DFT results

Hole-type charge carriers in intermetallic TiCoRuAl (#216) was studied in HSE06 with spin–orbit coupling, where its Seebeck coefficient at 900 K and a carrier concentration of 1e+18 cm⁻³ equals 209 uV/K, its Seebeck coefficient at 900 K and a carrier concentration of 1e+19 cm⁻³ equals 415 uV/K, its Seebeck coefficient at 900 K and a carrier concentration of 1e+20 cm⁻³ equals 257 uV/K and its Seebeck coefficient at 900 K and a carrier concentration of 1e+21 cm⁻³ equals 109 uV/K.
Within r²SCAN, recoil-free γ-ray resonance absorption by iridium-193 in intermetallic Ni4IrPd3 (#139) is found to have a quadrupole splitting (QS) at the Ir site of 0.77 mm/s, an electric field gradient (EFG) V_zz at iridium nuclei of 5.01 ×10²¹ V/m² and an EFG asymmetry parameter η at the Ir site of 0.00.
Fe3NiAs8 (iron nickel arsenide) (#10) was studied in r²SCAN with spin–orbit coupling, where its Ni orbital moment for magnetization along [−0.30 0 1] equals 0.002 Bohr magnetons.
CdCoTeO6 (#163) was studied in r²SCAN+U shifted to the HSE06 gap, where its zero-frequency electronic refractive index equals 2.29, its clamped-ion dielectric permittivity ε(∞) equals 5.25, its RI at 589 nm equals 2.47, its static electronic birefringence equals 0.236, its Δn(589 nm) equals 0.315 and its Abbe's number equals 7.6.
RbAgCrBr6 (rubidium silver chromium bromide) (#149) was studied in HSE, where its max. abs. magnetic moment per Cr atom (within atomic spheres) equals 3.02 Bohr magnetons, its max. abs. magnetic moment per Ag atom (within atomic spheres) equals 0.29 Bohr magnetons and its max. abs. magnetic moment per Br atom (within atomic spheres) equals 0.18 Bohr magnetons.
Within r²SCAN, recoil-free γ-ray resonance absorption by gold-197 in intermetallic CuAu2Zn (#123) is found to have a quadrupole splitting (QS) at the Au site of -1.03 mm/s, an electric field gradient (EFG) V_zz at gold nuclei of -9.18 ×10²¹ V/m² and an EFG asymmetry parameter η at the Au site of 0.60.
Ti4Mn3Co (P4/mmm) was studied in r²SCAN, where its bandwidth of the spin-wave dispersion equals 473 meV.
Within r²SCAN+rVV10 with HSE06 band edges, I4/mmm Bi2O2Se(103) on C2/c SnNb2O6(11-1) is found to have a conduction band offset of Bi2O2Se with respect to SnNb2O6 of -1.88 eV.
Within r²SCAN+rVV10 and r²SCAN, Bi2Hg3S2Cl8 (#12) is found to have an electron polaron effective mass of 5.8 mₑ.
MoCrB3 (molybdenum chromium boride) (#63) was studied in r²SCAN with spin–orbit coupling, where its MAE/V equals 0.15 MJ/m³ and its MAE equals 0.040 meV per magnetic atom.
The Nb_{Te} defect in K2TeO3 (#147) (in the growth that favours it most) was studied in r²SCAN with HSE06 band edges, where its formation energy E_f of the defect with charge +2 for a Fermi level at the top of the valence band equals -0.56 eV, its formation energy E_f of the defect with charge +1 for a Fermi level at the top of the valence band equals -0.92 eV, its formation energy E_f of the defect with charge 0 for a Fermi level at the top of the valence band equals 2.90 eV and its formation energy E_f of the defect with charge -1 for a Fermi level at the top of the valence band equals 6.89 eV.
Within r²SCAN, Hf2AuC (P63/mmc) is found to have an electric field gradient (EFG) V_zz at hafnium nuclei of 3.25 ×10²¹ V/m², a magnitude of e²qQ/h at the Hf site of 265 MHz, a Hf NQR frequency ν_NQR (highest line) of 56.8 MHz, an electric field gradient (EFG) V_zz at gold nuclei of -43.1 ×10²¹ V/m² and an EFG asymmetry parameter η at the Au site of 0.00.